At the optB88-vdW//rev-vdW-DF2 level, the reaction CNH2* → NH2* + C* on Si-terminated NbSi2(10-12) (remark: the same calculation in rev-vdW-DF2 missed its lab check; the surface itself rearranges) shows an activation barrier from the adsorbed reactant of 1.09 eV.

At the r2SCAN+rVV10 level, SiMe3(OEt) adsorbed on Si(100)-(2×1), with one Cl on each dimer atom (molecularly adsorbed at 0.85 per nm²) shows a deformation energy of the surface of 0.00 eV, a deformation energy of the adsorbate of 0.01 eV, an interaction energy of the deformed adsorbate and surface of -0.42 eV and a nonlocal dispersion term of the adsorption energy of -0.30 eV.

According to HSE06 + Boltzmann transport with a constant mean free path, LiRhIn2 (Fm-3m) (r2SCAN structure) (remark: the same calculation in r2SCAN missed its lab check) has an ordinary weak-field Hall coefficient at 295 K (negative if electron-like) of 0.794 ×10⁻¹⁰ m³/C.

At the r2SCAN+rVV10 level, the etch step (*O)2Si(OH)2 + HF(g) + HF(g) → (*O)2SiF(OH) + HF(g) + H2O(g) (HF replacing OH, with a second HF as the proton's relay) on OH-covered amorphous SiO2 (4.1 nm⁻²) (1.45 nm² cell, Si site starting with 1.60, 1.63, 1.64 and 1.64 Å bonds to O) (remark: one patch of a glass that a learned potential made; one site of one small amorphous model; the surface is metastable, as it has a lower form) shows a length of the new Si-F bond in the product of 1.58 Å.

According to r2SCAN+rVV10, the reaction Hf(NEtMe)4 → C12H31HfN4* + H* (by C-H scission; Hf(NEtMe)4 = tetrakis(ethylmethylamido)hafnium) at a full inhibitor layer of aniline (bound by aniline → C6H6N* + ½ H2; 2.0 per nm²), less one molecule per cell, on pristine W(110) (slab cell with a surface area of 1.48 nm²) (remark: an unconfirmed saddle) has a reacting C-H distance at the transition state of 1.47 Å, a reacting H-W distance at the transition state of 1.81 Å and a reacting C-W distance at the transition state of 2.42 Å.

At the harmonic transition-state theory on rev-vdW-DF2 level, the elementary step cyclo[CCCH2CHCHCCHCH]* + O* -> cyclo[CCCHCHCCHCHCH]* + OH* on the Rh(111) surface (remark: this method missed its lab check on barriers) shows a log10 of the forward rate constant in s⁻¹ (200 °C, per site at unit coverages) of 1.5, a log10 of the forward rate constant in s⁻¹ (300 °C, per site at unit coverages) of 3.6, a log10 of the forward rate constant in s⁻¹ (400 °C, per site at unit coverages) of 5.1 and a log10 of the backward rate constant in s⁻¹ (300 °C, per site at unit coverages) of 2.6.

At the r2SCAN+rVV10 level, a C atom (bonded to 3 H, and to Al and 2 Ru of the surface) of intact adsorbed CH3 on bare RuAl(110) (coverage 1.00 per nm²) shows a shortest bond length C-H of 1.10 Å, a longest bond length C-H of 1.12 Å, a bond length C-Al (to the surface) of 2.26 Å, a bond length C-Ru (to the surface) of 2.28 Å and a height above the adsorbate-free surface's top heavy atom of 1.7 Å.

At the DFT-r2SCAN level, an O atom (bonded to 2 In, 1 Ga and 1 Zn; 3.51 Å from the defect) at an O vacancy holding one H (charge +1; as H on metal; the missing O was bonded to 1 In, 1 Ga and 2 Zn; nearest metals Zn at 1.9 Å, Zn at 2.0 Å, Ga at 2.9 Å, Ga at 3.0 Å and In at 3.7 Å) in amorphous In-Ga-Zn oxide (In:Ga:Zn = 4:2:3) (remark: such values missed their lab check; a learned potential made the glass; includes a lasting rearrangement of the glass) shows a quadrupole coupling C_Q of ¹⁷O of 2.63 MHz and a field-gradient asymmetry η of 0.75.

According to DFT-r2SCAN, a Ga atom (bonded to 5 O; 3.48 Å from the defect) at interstitial H (charge -1; as a hydroxyl; nearest metals Zn at 2.4 Å, In at 2.7 Å, In at 2.8 Å, Ga at 2.8 Å and Ga at 3.0 Å) in amorphous In-Ga-Zn oxide (In:Ga:Zn = 1:3:2) (remark: such values missed their lab check; a learned potential made the glass; it may ionize in a larger cell; metals trap two of the electrons, and in HSE06 such forms are almost never as stable as charge +1; the sign means little, as η is near 1) has a quadrupole coupling C_Q of ⁷¹Ga of -15.5 MHz and a field-gradient asymmetry η of 0.90.

At the r2SCAN-D4//ωB97X-D3(BJ) level, the gas-phase dissociative electron attachment e⁻ + Cu(NH2)2 → Cu(NH2) + NH2⁻ (remark: not checked against measurements; the double hybrid and the other functionals disagree) shows a thermochemical threshold energy at 0 K of 2.59 eV.

According to HSE06 on r2SCAN geometries, an added Mo atom in a-Si4O5N2 (net charge 0, mean of per-cell minimum-energy sites) (remark: not checked against measurements; a learned potential made the glass) has a solution energy (against a free Mo atom) of -2.46 eV.

According to PBEsol ΔSCF on r2SCAN+rVV10 geometries, a Cl atom (in Cl3Ti; bonded to Ti, and to Ru of the surface; one of 2 alike) of the adsorbed product of the step TiCl4 → TiCl3* + Cl* on Ru(0001) surface with a 1/4 ML p(2×2) oxygen adlayer in hcp hollow sites (coverage 0.99 × 10¹⁴ cm⁻²) (remark: not checked against measurements; the product may have lower forms) has a core-level Cl 2p3/2 binding-energy shift (relative to Cl bonded to Ti in gaseous TiCl4, after adding the adsorbate-free surface's work function) of -2.46 eV.

According to r2SCAN+rVV10, butyltrihydroxysilane adsorbed on pristine Cu(111) (slab cell with a surface area of 0.88 nm²) (remark: crowded by its periodic images) has a change in the cell's dipole moment on adsorption (positive if its positive end points outward) of 0.38 e Å, a change in work function on adsorption of -0.77 eV, a zero-point correction to the adsorption energy of -0.03 eV and a harmonic entropy of adsorption (250 °C, 1 bar) of -192 J/(mol K).

According to RPBE ΔSCF on r2SCAN+rVV10 geometries, a C atom (bonded to 3 H and N; one of 8 alike) of intact adsorbed Zr(NMe2)4 on O(2×1)/Mo(110) with threefold-hollow adsorption at θ_O = 0.5 (coverage 0.89 × 10¹⁴ cm⁻²) (remark: not checked against measurements; partly dissociated, with a bond stretched by over 18%) has a core-level C 1s binding-energy shift (relative to C bonded to 3 H and N in gaseous Zr(NMe2)4, after adding the adsorbate-free surface's work function) of -0.73 eV.

According to r2SCAN with HSE06 band edges, C on N's site in ScAl7N8 (Cm) (an ordered alloy, on the 4b site with 3 Al + 1 Sc neighbours at a mean 1.91 Å, in the growth that favours it most, with chemical potentials relative to the elements of 0 eV for C and -2.67 eV for N) (remark: an unsure finite-size correction; the host itself is unstable; the chemical potentials are unsure; not checked against measurements) has a formation energy with Fermi level at valence band top (charge +5) of -1.33 eV.

According to harmonic transition-state theory on RPBE//rev-vdW-DF2, the reaction HCl* + O* → OH* + Cl* on Mo/N-terminated β-Mo2N(001) (remark: no saddle, as the path falls straight to the products) has a log10 of the backward rate constant in s⁻¹ (300 °C, per site at unit coverages) of 1.5.

According to r2SCAN+rVV10, the reaction O-H* + O-SiHCl2* → (O)2SiHCl* + HCl (later ligand exchange; following O-H* + SiHCl3 → O-SiHCl2* + HCl; the grafted Si is bonded to one O of the surface) on hydroxylated α-Al2O3(0001) with 15.3 bridging OH/nm² (lateral cell area of 1.37 nm²) has a length of the new Si-O bond in the product of 1.64 Å.

At the r2SCAN ΔSCF level, interstitial nitrogen paired with the hydrogen interstitial in 2H-AlN (charge 0, atom: N with 1 H at 1.03 Å, 1 N at 1.46 Å and 2 Al at 1.81 to 1.87 Å, part of the defect) (remark: such values missed their lab check) shows a core-level N 1s binding-energy shift (relative to the perfect crystal) of 1.69 eV, an initial-state part of the N 1s shift (relative to the perfect crystal) of 1.24 eV and a final-state (screening) part of the N 1s shift (relative to the perfect crystal) of 0.45 eV.

At the optB88-vdW//rev-vdW-DF2 level, SiCl3N(CH3)2(ads) → SiCl2N(CH3)2(ads) + Cl(ads) on Si-terminated Mo3Si(110) (remark: the same calculation in rev-vdW-DF2 missed its lab check; an adsorbed state has a lower form, perhaps behind a barrier) shows an activation barrier from the adsorbed reactant of 0.46 eV.

According to r2SCAN on HSE06 geometries, interstitial H next to interstitial H in HfZrO4 (Pc) (polar orthorhombic phase, Hf and Zr in alternate (001) planes, charge -1, spin 1/2, about C1 symmetry, nucleus: Zr with 1 H at 2.10 Å and 7 O at 2.10 to 2.37 Å, with the most spin) (remark: hardly checked against measurements for such a metal; this charge is never the stable one; much of the isotropic part may be the PAW potential's error; the isotropic part is numerically unsure by about 3 MHz; the orbital term is left out, and may be large; the isotropic part lacks core polarization; in a test radical the isotropic part was over 25% off the all-electron value) has an isotropic ⁹¹Zr hyperfine coupling a of 23.8 MHz.

At the DFT-r2SCAN level, an O atom (bonded to 1 In, 1 Ga and 2 Zn at 1.85 to 2.18 Å) in InGaZnO4 (amorphous) (defect-free quenched configuration #6) (remark: such values missed their lab check; a learned potential made the glass) shows a quadrupole coupling C_Q of ¹⁷O of -2.56 MHz and a field-gradient asymmetry η of 0.36.

At the ωB97M-V//r2SCAN+rVV10 level, the etch reaction 1/2 In2O3(s) + 3 HCl(g) + en(g) → InCl3(en)(g) + 1.5 H2O(g) (en = ethylenediamine) of crystalline In2O3 (Ia-3) (remark: only r2SCAN+rVV10 has a lab check's verdict; the last uptake includes an O atom's return to its site) shows an overall reaction energy per atom removed of -2.01 eV.

At the PBEsol (partly with r2SCAN force constants) + T-matrix and Boltzmann transport level, P on Ga's site in α-Ga2O3 (R-3c) (neutral, 1e20 defects/cm³, averaged over directions) (remark: the same calculation in r2SCAN missed its lab check) shows a lattice thermal conductivity at 300 K (with only the defect's mass change) of 14.9 W/(m K) and a lattice thermal conductivity at 300 K (with only the defect's force-constant change) of 13.3 W/(m K).

At the r2SCAN+rVV10//rev-vdW-DF2 level, the reaction Ti(NH3)Cl4* → Ti(NH2)Cl4* + H* on N/Ti-terminated TiN(100) (remark: the same calculation in rev-vdW-DF2 missed its lab check; a much lower path may exist) shows an activation barrier from the adsorbed reactant of 1.78 eV.